DFT results

KInHf2O6 (space group #123) (at 2.5 GPa) was studied in DFT-PBEsol, where its V/N equals 13.2 Å3/atom.